DFT results

Formula & Case & Theory & Remark & Result \\
\hline
Sc dopant on the Al sublattice at the (10-10)-plane 180° domain wall in wurtzite AlN & the zigzag inversion boundary IDB*, charge 0, one defect per 185 Å² of wall & LDA on r²SCAN+rVV10 geometries & not checked against measurements & trapping energy of the defect at the domain wall, positive if attractive 0.101 eV; absolute difference in defect energy between the two domains 0.000 eV \\
V_O at the 180° (100) domain wall in orthorhombic Pca2_1 Hf0.5Zr0.5O2 & with the tetragonal pattern kept and the polar layers in register, cations ordered in planes that alternate along c, charge 0, defect at (0.25, 0.75, 0.25) of the non-polar parent's cell, 3-fold O site, one defect per 51 Å² of wall & r²SCAN+rVV10 & not checked against measurements; the wall slides freely from some places; the fixed cell favours places midway through a step & trapping energy of the defect at the domain wall, positive if attractive 0.135 eV \\